First-principles data

Formula & Symmetry & Case & Theory & Remark & Result \\
\hline
TaMnIr$_2$ & P4/mmm & 120° spin spiral & BLYP & - & highest spin moment of any atom 2.678 μB \\
Ag7Al & Fm-3m & - & SG4 & - & K$_0$ 120 GPa \\
RbLiPtF$_6$ & P$\bar{3}$1m & - & rSCAN & doubtful: it includes the strain energy of another functional's geometry & relative energy E$_{rel}$ (reference: P312 ordering) 576.9 meV/atom \\
TaNbV2Cr2 & Imm2 & - & v2-sregTM & - & calculated band gap 0.00 eV \\